Computed values

We ran ωB97X-D3(BJ) on the transition state for gas-phase ligand exchange between MoOCl₄ and GeH₄ to give MoH(O)Cl₃ and GeH₃Cl (singlet pathway) and found that its r(Ge–Cl) for the bond being formed is 2.59 Å and its Mayer bond order of the forming Ge-Cl bond is 0.38.